Formula & Space group & System & Theory & Total (electronic + ionic) dielectric constant & experiment \\
\hline
BaTiO₃ (BTO) & #148 & at the lattice parameters of BaZrO₃ & DFT (PBEsol) & 31 & unstrained BaTiO3 (P4mm): static permittivity 1700 (ceramic, 298 K) \\
scheelite-type CaMoO4 & I41/a & +2% biaxial strain in the (001) plane & r2SCAN meta-GGA & 12 & unstrained CaMoO4 (I41/a): static permittivity 9.5 (ceramic, microwave frequency, sintered with Y2O3-Li2O aid) \\